DFT results

Formula  Symmetry  Case  Theory  Remark  E_surf [J m⁻²]
Ru2BiO6  P-31m  (11-20) surface, 7.8 Å film  DFT-HSE06  doubtful: it includes the strain energy of another functional's geometry  0.77
La2AgP2O  C2/m  (110) facet, 12.1 Å thick film  DFT-PBEsol  -  1.15
TaRh2  I4_1/amd  (001) facet, 17.9 Å thick film  PET-OMat-S (machine-learned potential)  -  2.64
LiMgBN2  I-4m2  (100) facet, 15.1 Å thick film  rMS-RPBEl  doubtful: it includes the strain energy of another functional's geometry  0.62
CdZn4S3Te2  Imm2  (100) facet, 8.1 Å thick film  optPBE-vdW  doubtful: it includes the strain energy of another functional's geometry  0.37
FeCo8  I4/mmm  (100) facet, 14.8 Å thick film  PET-OMat-S (machine-learned potential)  -  2.55
Y2Al  Pnma  (010) surface, 7.6 Å film  DFT-PBEsol  -  1.24
AgP3O8  C2/m  (110) facet, 12.3 Å thick film  DFT (LDA)  doubtful: it includes the strain energy of another functional's geometry  1.57
CoNi  P-6m2  (11-20) surface, 7.3 Å film  PET-OMat-S (machine-learned potential)  -  2.52
MoNiSi  Pnma  (100) surface, 6.0 Å film  DFT-r2SCAN  -  2.99
NaBeP  P4/nmm  (100) facet, 9.4 Å thick film  DFT-HSE06  -  0.60
HgGaSbTe  R3m  (11-20) facet, 11.1 Å thick film  r²SCAN+D3(BJ)  -  0.42